First-principles data

With GGA-PBEsol, we obtain for Pca2₁ HfO2 with 12.5% Y on cation sites and 6.25% F on anion sites (zero stress, single Hf28Y4O60F4 SQS, homogeneous polarization switching via the tetragonal phase) (remark: not checked against measurements) a polarization switching barrier of 78.0 meV per formula unit, an E_reversed − E_initial (dopants fixed in place) of 25.8 meV per formula unit and a P_sp (half the switching charge along c) of 48.2 μC cm⁻².
With r²SCAN+rVV10//rev-vdW-DF2, we obtain for an adlayer of atomic Ru on Ru(10-15) (1.35 nm² cell) (remark: not checked against measurements) an average formation energy per adsorbate at a coverage of 0.7 nm⁻², relative to bulk Ru of 0.42 eV, an average formation energy per adsorbate at a coverage of 5.9 nm⁻², relative to bulk Ru of 0.06 eV, an average formation energy per adsorbate at a coverage of 8.9 nm⁻², relative to bulk Ru of 0.04 eV and an average formation energy per adsorbate at a coverage of 17.7 nm⁻², relative to bulk Ru of 0.04 eV.
Calculations on the reaction N-H* + HfCp2Me2 → N-Hf(C5H5)2Me* + CH4 (HfCp2Me2 = bis(cyclopentadienyl)dimethylhafnium) on a-Si3N4 slab terminated by NH2 (4.3 nm⁻²) and NH (4.3 nm⁻²) (cell footprint 1.16 nm²) with ωB97M-V//r²SCAN+rVV10 (remark: not checked against measurements; its edge-sharing tetrahedra may be unusually reactive; one patch of a glass that a learned potential made; the slab has a lower form) yield a ΔE_rxn (separated reactants → adsorbed products) of -2.10 eV, a reaction energy from the separated reactants to the separated products of -1.87 eV and an E_des of the gaseous product of 0.22 eV.
Calculations on an In atom (neighbours O at 2.03, 2.08, 2.19, 2.46, 2.48 and 2.50 Å; nearest metal Ga at 3.16 Å) in amorphous In-Ga-Zn-O (In:Ga:Zn = 1:3:6) (pristine structure from quench run 4) with r²SCAN ΔSCF (remark: not checked against measurements; a learned potential made the glass) yield an In 3d core-level shift (CLS) from the mean In binding energy in the pristine film of 0.42 eV.
With RPBE ΔSCF on r²SCAN+rVV10 geometries, we obtain for a surface Ru atom (bonded to H, 6 Al and 4 Ru; level with the adsorbate-free surface's top heavy atom; one of 2 alike) beside reacted HI (split into I (on Ru) and H (on Ru)) on bare RuAl(110) (coverage 1.00 per nm²) (remark: its lab check passed, but had no case like this; its calibration, in a metal, may not carry over; other products may be lower) a Ru 3d5/2 core-level binding energy relative to E_F (calibrated against one experimental peak) of 278.65 eV.
Calculations on F_i in 3C-carborundum (space group F-43m, no. 216) (chemical potentials referenced to the elemental phases) with r²SCAN with HSE06 band edges (remark: a lower state may be missing; not checked against measurements) yield a defect formation energy at mid-gap of 1.93 eV and an equilibrium charge state for a mid-gap Fermi level of 1 e.
With HSE, we obtain for a-In-Ga-O (In:Ga = 1:2) containing an H_i defect (remark: a learned potential made the glass; not checked against measurements; in r2SCAN it would probably ionise first at some sites; a larger cell would probably lower r2SCAN's barrier at most sites) a standard deviation among sites of the lowest single-hop barrier for hydrogen hopping from a metal to a hydroxyl, charge state -1 of 0.48 eV.
With RPBE on r²SCAN+rVV10 geometries, we obtain for one Bi adatom on free-standing monolayer 1H-MoS2 with three vacant S columns around one ring (remark: not checked against measurements; leaving the opening costs more) a barrier to cross the sheet from its landing position of 3.01 eV.
Calculations on B_i in α-quartz silicon(IV) oxide (charge +1, C1 symmetry, local vibrational mode: the highest of 3) with r²SCAN (remark: the structure may be metastable in r2SCAN) yield a mode kinetic energy fraction on the defect B of 0.64, a normalized kinetic energy distribution (KED) weight in the mode for a neighboring O atom 1.30 Å away from the defect's B of 0.25, a normalized kinetic energy distribution (KED) weight in the mode for a neighboring O atom 1.31 Å away from the defect's B of 0.09 and a tilt of the defect B atom's oscillation direction away from the c-axis of 55 degrees.
Calculations on gaseous Sn(nBu)Cl2 (name: butyldichlorotin) with B2GP-PLYP-D3(BJ)//ωB97X-D3(BJ) (remark: not checked against measurements) yield a vertical ionisation energy (VIE) of 8.32 eV, an adiabatic ionization energy of 7.29 eV, a vertical first electron affinity of 2.36 eV, an adiabatic electron affinity of 3.10 eV and a VDE of the anion of 3.47 eV.
Calculations on Al_Mo in 3R-molybdenum(IV) sulfide (space group R3m, no. 160) with DD-RSH-CAM (remark: this method missed its lab check) yield a max. stable charge state q of 0.00 e.
Calculations on atomic Rh adsorbed on Rh(111) precovered with 3.0 PF3 per nm² (1.01 nm² of surface per periodic cell) with rev-vdW-DF2 (remark: this method missed its lab check on clean surfaces) yield a formation energy relative to Rh(s) of 1.54 eV and an adsorption energy relative to that on the clean surface (positive = destabilized) of 0.00 eV.
With transition-state theory on r²SCAN+rVV10, we obtain for MoCl5 adsorbed on chlorinated monoclinic HfO2(-111), with 2.3 terminal Cl and 6.9 bridging Cl per nm² (1.31 nm² cell, gas at 10 Pa) (remark: not checked against measurements; includes the strain of a crowded layer) a log₁₀ of the equilibrium fractional surface coverage of the undissociated molecule at 250 °C, reactions excluded of -8.6.
Calculations on gaseous WCl6 (name: tungsten hexachloride) with ωB97M-V//ωB97X-D3(BJ) yield a Cl 3p weight in the hole orbital created by vertical ionization of 100 % and an RMS radius of the vertically ionized orbital of 2.2 angstrom.
With ωB97X-D3(BJ), we obtain for gaseous PMe2(NEt2)⁺ (doublet, cation of: (diethylamino)dimethylphosphine) a net atomic charge of phosphorus in the Hirshfeld scheme of 0.39 e, a stockholder (Hirshfeld) charge on each methyl ligand of 0.13 e, a Hirshfeld partial charge on the diethylamino group of 0.34 e, an unpaired spin population on phosphorus from Hirshfeld analysis of 0.49, a Hirshfeld fragment spin population per methyl ligand of 0.07 and a NEt2 Hirshfeld spin population of 0.36.
With DD-PBE0 + transition-state theory with r²SCAN prefactors, we obtain for interstitial hydrogen in amorphous indium gallium zinc oxide (In:Ga:Zn = 10:1:1) (independent structural model 1 with 177 atoms) (remark: a learned potential made the glass; the activation energy is too high, to judge by measurements; the highest saddle's energy is only estimated) a log₁₀(D / cm² s⁻¹) in charge state +1 at 100 °C of -23.6, a log₁₀(D / cm² s⁻¹) in charge state +1 at 200 °C of -18.8, a log₁₀(D / cm² s⁻¹) in charge state +1 at 300 °C of -15.6 and a log₁₀(D / cm² s⁻¹) in charge state +1 at 400 °C of -13.3.